DFT results

TASK gives an O vacancy near the interface of HfO2/SiO2 on Si(001) (model 2) (3.1 Å into the amorphous HfO2 from interface 3, the second interface of SiO2 with HfO2, at a site bonded to 3 Hf) (remark: one site in one model; shallow levels aren't counted; a nearby site is lower; a lower state of another sort isn't counted; includes a wider rearrangement of the stack; a lower structure may be missing) a stable charge q for E$_V$ ≤ E$_F$ ≤ E$_C$ of Si of 2 e.
PBE0-D3(BJ)/SMD//B3LYP-D4 gives the aqueous cleavage of the Si-Si bond of SiH(SiH3)2-SiH3 (a cluster model of silicon) by HF (2 further explicit waters, etchant at 1 mol/L, direct path with no adduct) (remark: this method missed its lab check) a ΔG(separated reactants → reactant complex) at 25 °C of 31.2 kJ mol⁻¹, a free energy of activation (ΔG‡) measured from the separate reactants for Si-Si bond rupture accompanied by Si-F bond formation and 3 hydrogen transfers at 25 °C of 137.8 kJ mol⁻¹ and a Gibbs energy ΔG of the post-reactive complex relative to the reactants at infinite separation (25 °C) of -8.9 kJ mol⁻¹.
scalar-relativistic r²SCAN gives a free pair of neutral lanthanum and rhenium atoms (lowest electronic state found, the interaction energy over the bare nuclei's repulsion) (remark: not checked against measurements; r2SCAN's free La atom has a configuration that isn't the lowest in CCSD(T); lacks spin-orbit coupling, which matters here) a screening function φ(1.8 Å) of 4.01e-05, a screening function φ(2 Å) of -8.94e-05 and a screening function φ(2.2 Å) of -0.000133.
LAK on r²SCAN geometries gives an O atom (bonded to 2 In and 1 Ga at 1.82 to 2.12 Å) in amorphous indium gallium oxide with an atomic In:Ga ratio of 1:1 (defect-free, quenched sample 5) (remark: such values missed their lab check; a learned potential made the glass) a ¹⁷O quadrupole coupling C_Q (eQV_zz/h) of 4.05 MHz.
r²SCAN+rVV10 on r²SCAN geometries gives one impact of a neutral 50 eV Ar atom on Si(100)-(2×1) with H-saturated dimers (1 H on each dimer Si) (incident at 75° from the normal, on a line that passes 1.61 Å from H 1.4 Å above the top and 0.75 Å from H 1.4 Å above the top, slab at 0 K) (remark: not checked against measurements; one trajectory, not a mean) a permanent energy change of the relaxed substrate and any sputtered or scattered species at rest, referenced to the unbombarded substrate and free projectile of 2.80 eV.
PBEsol on r²SCAN geometries gives interstitially incorporated K in amorphous Sc$_2$O$_3$ (charge +1, mean over cells) (remark: not checked against measurements; a learned potential made the glass; a lower path may be missing) an E$_m$ for migration 10 Å away from the lowest-energy site of 3.27 eV.
r2SCAN gives the Li–Sc complex (LiGa–ScGa) in wurtzite gallium mononitride (P6$_3$mc, no. 186) (charge -2, Cs symmetry, local vibrational mode: the 3rd highest of 9, mostly of atoms other than the defect's Li) (remark: may lie within the host's longitudinal optical band) a harmonic frequency of 756 cm⁻¹.
r2SCAN gives the Ga–Si complex (GaAl–SiAl) in wurtzite aluminium nitride (charge -1, Cs symmetry, local vibrational mode: the only one, mainly a stretch of N-Si) a harmonic frequency of 996 cm⁻¹, a harmonic wavenumber for a supercell of 72 lattice sites with single-k-point sampling of 968 cm⁻¹, a harmonic vibrational frequency with silicon-30 substituted for the defect's silicon-28 atom of 990 cm⁻¹ and a harmonic LVM frequency for ¹⁵N instead of ¹⁴N at one nitrogen located 1.68 Å from the defect silicon of 973 cm⁻¹.
r²SCAN ΔSCF on r²SCAN+rVV10 geometries predicts that an O atom (bonded to Mo, and to Hf of the surface) of intact adsorbed MoO2Cl2 on hydroxylated monoclinic HfO$_2$ (001) facet with 7.6 μ-OH groups per nm² (coverage 0.95 per nm²) (remark: its lab check passed, but had no case like this) has a binding energy E$_b$ of the oxygen 1s level with respect to the vacuum level of the surface without adsorbates (calibrated to one measured line) of 536.12 eV, an oxygen 1s core-electron binding energy shift (ΔCEBE) from the same level in the substrate of 0.82 eV, an O 1s CLS in the initial-state approximation, relative to the substrate peak of 1.15 eV and a ΔBE_final(O 1s) vs. substrate peak of -0.33 eV.
r2SCAN predicts that O at the Σ13 (510)[001] symmetric tilt grain boundary in bcc W (1.3 solute atoms per nm²) (remark: this method missed its lab check) has a segregation energy at the most favorable segregation site, referenced to the lowest-energy bulk W site (negative means segregation is favorable) of -3.44 eV.
r²SCAN molecular dynamics predicts that the recoil ejection of H from the surface of Ge(100)-(2×1) with H-saturated dimers (1 H on each dimer Ge) (kick 50° from the outward normal at a random open azimuth to the H atom, which has 1 H-Ge bond to the surface and is outermost, 1.28 nm² cell at 0 K, one trajectory after a recoil of 3.892 eV) has a local magnetic moment in the atomic spheres of the H at 3.66 fs of 0.00 μ_B, a local magnetic moment in the atomic spheres of the H at 10.35 fs of 0.34 μ_B, a local magnetic moment in the atomic spheres of the H at 21.11 fs of 0.38 μ_B, a local magnetic moment in the atomic spheres of the H at 33.11 fs of 0.38 μ_B and a local magnetic moment in the atomic spheres of the H at 45.91 fs of 0.38 μ_B.
r2SCAN predicts that Si on Zn's site with added H near the interface of amorphous Al2O3 on ZnO(11-20) (2.4 Å into the ZnO from interface 1) (remark: one site in one model; this method missed its lab check) has a r(O-H) at charge +3 of 0.982 Å, a harmonic O-H stretching-mode wavenumber (q = +3) of 3373 cm⁻¹, an anharmonically corrected O-H stretching frequency, q = +3 of 3095 cm⁻¹, a harmonic O-D bond-stretching wavenumber, charge state q = +3 of 2456 cm⁻¹ and an anharmonic O-D stretching frequency, charge state +3 of 2309 cm⁻¹.
r2SCAN gives interstitial H near the orthorhombic Hf$_{0.5}$Zr$_{0.5}$O$_2$(100)/amorphous SiO$_2$ interface (2.3 Å into the orthorhombic Hf0.5Zr0.5O2 from interface 1, bonded to 1 O at charge +1, bonded to 1 Si at charge -1, Fermi level at the VBM of orthorhombic Hf0.5Zr0.5O2, against H2 molecules) (remark: one site in one model; its depth differs with its charge; not checked against measurements) a ΔE$_f$, charge state +1 of -1.87 eV and a ΔE$_f$, charge state -1 of 3.42 eV.
r²SCAN on PBEsol geometries predicts that In randomly substituted for Ir in cubic Ir (iridium) (Fm$\bar{3}$m, no. 225) (12.0 per 100 lattice sites) has an approx. Ir share of PDOS(E$_F$) of 97 % and an approx. In share of PDOS(E$_F$) of 3 %.
PBEsol ΔSCF on r²SCAN+rVV10 geometries predicts that an Al atom (bonded to 3 O and Al of the surface) of the adsorbed product of the step O-H* + (O)2AlEt* → (O)3Al* + C2H6 (earlier: AlEt3 monomer binds at O-H and loses Et as C2H6, then the grafted group loses Et as C2H6 to another O-H) on hydroxyl-terminated α-Al$_2$O$_3$(0001) at a bridging OH coverage of 15.3 nm⁻² (coverage 0.73 per nm²) (remark: its lab check passed, but had no case like this; its calibration, in a metal, may not carry over; the product may have lower forms) has a binding energy E$_b$ of the aluminum 2p3/2 level with respect to the vacuum level of the surface without adsorbates (calibrated to one measured line) of 77.23 eV.
optB88-vdW//rev-vdW-DF2 gives the elementary step Al(C$_2$H$_5$)I$_2$* → Al(C$_2$H$_5$)I* + I* on D0₂₃-type ZrAl$_3$(110) with Al termination (remark: the same calculation in rev-vdW-DF2 missed its lab check) a transition-state energy relative to the adsorbed reactant of 0.09 eV and a transition-state energy relative to the gas-phase reactant of -2.09 eV.